Calculated properties

hybrid DFT (HSE06) run on N vacancy near the interface, SiO2 on Si3N4, 1.1 Å into the a-SiO2 from interface 1 (remark: one site in one model; the defect moves or rebonds away from this site; its rebonding leaves an atom further out short of a bond; this method missed its lab check) finished: (+1/0) charge transition level above the VBM of amorphous Si3N4 = 1.99 eV, (0/-1) charge transition level above the VBM of amorphous Si3N4 = 2.97 eV